First-principles data

With r2SCAN meta-GGA, we obtain for HfAg₂Zn₃ (P4/mmm, tetragonal) an electrons per atom (filled shells, Hf 5d) of 3.6, a band centre from the Fermi level (filled shells, Hf 5d) of -1.84 eV, an electrons per atom (filled shells, Ag 4d) of 9.9, a band centre from the Fermi level (filled shells, Ag 4d) of -5.34 eV, an electrons per atom (filled shells, Zn 3d) of 10 and a band centre from the Fermi level (filled shells, Zn 3d) of -7.60 eV.
Calculations on BiPt₂O₄ (I4₁/a, tetragonal) with r2SCAN meta-GGA yield an electrons per atom (filled shells, O 2p) of 4.9 and a band centre from the Fermi level (filled shells, O 2p) of -4.75 eV.
Calculations on TiIn (Pnma, orthorhombic) with r2SCAN meta-GGA yield an electrons per atom (filled shells, Ti 3d) of 2.9, a band centre from the Fermi level (filled shells, Ti 3d) of -1.34 eV, an electrons per atom (filled shells, In 5s) of 1.1, a band centre from the Fermi level (filled shells, In 5s) of -6.09 eV, an electrons per atom (filled shells, In 5p) of 2.4 and a band centre from the Fermi level (filled shells, In 5p) of -3.01 eV.
With r2SCAN+rVV10, we obtain for C14H18Br2N2Pd (P-1) an electrons per atom (filled shells, N 2p) of 3.6, a band centre from the valence band top (filled shells, N 2p) of -5.39 eV, an electrons per atom (filled shells, H 1s) of 0.7, a band centre from the valence band top (filled shells, H 1s) of -5.31 eV, an electrons per atom (filled shells, Pd 4d) of 8.8 and a band centre from the valence band top (filled shells, Pd 4d) of -1.50 eV.
With r2SCAN meta-GGA, we obtain for La₂Pd₄InSi₃ (P4̄m2, tetragonal) an electrons per atom (filled shells, In 5s) of 1.1, a band centre from the Fermi level (filled shells, In 5s) of -5.97 eV, an electrons per atom (filled shells, In 5p) of 2.0, a band centre from the Fermi level (filled shells, In 5p) of -3.16 eV, an electrons per atom (filled shells, Si 3p) of 2.8 and a band centre from the Fermi level (filled shells, Si 3p) of -3.09 eV.
With r2SCAN meta-GGA, we obtain for CaScRh₄ (F4̄3m, cubic) an electrons per atom (filled shells, Sc 3d) of 1.7, a band centre from the Fermi level (filled shells, Sc 3d) of -2.09 eV, an electrons per atom (filled shells, Rh 4d) of 8.4 and a band centre from the Fermi level (filled shells, Rh 4d) of -2.48 eV.
With r2SCAN meta-GGA, we obtain for Y₃Rh₂AgIn₃ (P6̄2m, hexagonal) an electrons per atom (filled shells, Y 4d) of 2.0, a band centre from the Fermi level (filled shells, Y 4d) of -2.19 eV, an electrons per atom (filled shells, Rh 4d) of 8.5, a band centre from the Fermi level (filled shells, Rh 4d) of -2.13 eV, an electrons per atom (filled shells, Ag 4d) of 9.7 and a band centre from the Fermi level (filled shells, Ag 4d) of -5.62 eV.
Calculations on SrPt₂ZnSi₂ (P3̄m1, trigonal) with r2SCAN meta-GGA yield an electrons per atom (filled shells, Pt 5d) of 9.1, a band centre from the Fermi level (filled shells, Pt 5d) of -4.25 eV, an electrons per atom (filled shells, Zn 3d) of 10, a band centre from the Fermi level (filled shells, Zn 3d) of -8.03 eV, an electrons per atom (filled shells, Si 3p) of 3.3 and a band centre from the Fermi level (filled shells, Si 3p) of -3.93 eV.